DFT results

Task: estimate the DD-RSH-CAM result for interstitial Au in 4H-SiC (P63mc) (remark: the guest may have taken a host atom's site).
Answer: distance from the Au atom to its nearest neighbour, C (charge +3) 2.08 Å and distance from the Au atom to its nearest neighbour, C (charge +2) 2.06 Å

Q: What does hybrid DFT (HSE06) give for an Au_C center in diamond (C)?
A: The distance from the Au atom to its nearest neighbour, C (charge -1) is 1.88 Å, the displacement of the Au atom from the lattice site (charge -1) is 0.10 Å, the distance from the Au atom to its nearest neighbour, C (charge -2) is 1.90 Å and the displacement of the Au atom from the lattice site (charge -2) is 0.06 Å.